[r2SCAN+rVV10] a 4-atom Ru cluster on bare CoSi2(111), ending in a Si-Co-Si trilayer, lowest form found, unreacted with the surface (remark: this method missed its lab check; rests on an intact structure that is metastable against reacting with the surface; the flat form isn't level): energy to detach one atom as an isolated adatom = 0.12 eV, energy to split into adsorbed clusters of 2 and 2 atoms = 2.07 eV
[DFT-PBEsol] a 5-atom Mo cluster on a free monolayer of MoS2, with one top S in 16 missing, lowest form found, unreacted with the surface (remark: the same calculation in r2SCAN+rVV10 missed its lab check; each separated part has a vacancy of its own; rests on an intact structure that is metastable against reacting with the surface): energy to detach one atom as an isolated adatom = 1.23 eV, energy to split into adsorbed clusters of 3 and 2 atoms = 1.58 eV
[r2SCAN+rVV10] cluster of 6 Ir atoms on Co(0001), lowest total energy among the structures sampled, no cluster-surface reaction (remark: this method missed its lab check; a larger cell may hold a lower, longer shape; rests on an intact structure that is metastable against reacting with the surface; the program warned about an electronic state): energy to detach one atom as an isolated adatom = 1.47 eV
[rev-vdW-DF2] a 5-atom Al cluster on bare GaAs(110), lowest form found, unreacted with the surface (remark: the same calculation in r2SCAN+rVV10 missed its lab check; may include a change of the surface itself; the program warned about an electronic state; the flat form isn't level): energy to detach one atom as an isolated adatom = 0.68 eV
[r2SCAN+rVV10] 6-atom Co cluster on clean beta-phase Mo₂N(001), lowest total energy among the structures sampled, no cluster-surface reaction (remark: this method missed its lab check; rests on an intact structure that is metastable against reacting with the surface; the program warned about an electronic state; the slab's magnetism may be an artefact; a cluster changed between flat and heaped in this method; the flat form isn't level): energy to detach one atom as an isolated adatom = 0.34 eV
[DFT-PBEsol] Ag6 cluster adsorbed on clean InP(110), lowest total energy among the structures sampled, no cluster-surface reaction (remark: the same calculation in r2SCAN+rVV10 missed its lab check; may include a change of the surface itself; a larger cell may hold a lower, longer shape; rests on an intact structure that is metastable against reacting with the surface): energy to detach one atom as an isolated adatom = 0.65 eV
[rev-vdW-DF2] Ni_6 cluster on hydroxylated α-Al₂O₃(0001) with 15.3 bridging OH groups per nm², lowest total energy among the structures sampled, no cluster-surface reaction (remark: the same calculation in r2SCAN+rVV10 missed its lab check; may include a change of the surface itself; the program warned about an electronic state; a cluster changed between flat and heaped in this method; the flat form isn't level): energy to detach one atom as an isolated adatom = 2.17 eV
[rev-vdW-DF2] 5-atom Cu cluster on Ge(100)-(2×1):H with one H on each dimer atom, lowest total energy among the structures sampled, no cluster-surface reaction (remark: the same calculation in r2SCAN+rVV10 missed its lab check; an atom lies within the surface; may include a change of the surface itself; includes the cost of raising sunken adatoms to the surface; rests on an intact structure that is metastable against reacting with the surface): energy to detach one atom as an isolated adatom = 1.14 eV
[RPBE] cluster of 5 Sb atoms on Ru(0001), lowest total energy among the structures sampled, no cluster-surface reaction (remark: the same calculation in r2SCAN+rVV10 missed its lab check; a larger cell may hold a lower, longer shape): energy to detach one atom as an isolated adatom = -0.11 eV
[r2SCAN+rVV10] a 4-atom Au cluster on bare TiN(111), ending in Ti, lowest form found, unreacted with the surface (remark: this method missed its lab check; the program warned about an electronic state; the slab's magnetism may be an artefact): energy to detach one atom as an isolated adatom = 0.17 eV
[r2SCAN+rVV10] In ad-cluster of 6 atoms on Si(111) with full H termination, one H to each top Si atom, lowest total energy among the structures sampled, no cluster-surface reaction (remark: this method missed its lab check; a larger cell may hold a lower, longer shape; rests on an intact structure that is metastable against reacting with the surface): energy to detach one atom as an isolated adatom = 1.70 eV, energy to split into adsorbed clusters of 4 and 2 atoms = 2.31 eV, energy to split into adsorbed clusters of 3 and 3 atoms = 2.93 eV
[RPBE] Ru4 cluster adsorbed on clean TiC(100), lowest total energy among the structures sampled, no cluster-surface reaction (remark: the same calculation in r2SCAN+rVV10 missed its lab check; a much lower form may have been missed; rests on an intact structure that is metastable against reacting with the surface): energy to detach one atom as an isolated adatom = 2.33 eV
[RPBE] Au6 cluster adsorbed on clean ZrN(100), lowest total energy among the structures sampled, no cluster-surface reaction (remark: the same calculation in r2SCAN+rVV10 missed its lab check; a larger cell may hold a lower, longer shape; the program warned about an electronic state): energy to detach one atom as an isolated adatom = -0.30 eV
[r2SCAN+rVV10] 3-atom nickel nucleus on the surface of monolayer WSe₂, lowest total energy among the structures sampled, no cluster-surface reaction (remark: this method missed its lab check; an atom lies within the surface; rests on an intact structure that is metastable against reacting with the surface; the flat form isn't level): energy to detach one atom as an isolated adatom = 0.35 eV
[r2SCAN+rVV10] cluster of 6 Ir atoms on Ti(0001), lowest total energy among the structures sampled, no cluster-surface reaction (remark: this method missed its lab check; a larger cell may hold a lower, longer shape; the slab's magnetism may be an artefact): energy to detach one atom as an isolated adatom = 0.33 eV
[r2SCAN+rVV10] 6-atom Rh cluster on α-cristobalite SiO₂(101) at 4.9 F nm⁻², lowest total energy among the structures sampled, no cluster-surface reaction (remark: this method missed its lab check; an atom lies within the surface; rests on an intact structure that is metastable against reacting with the surface): energy to detach one atom as an isolated adatom = 3.13 eV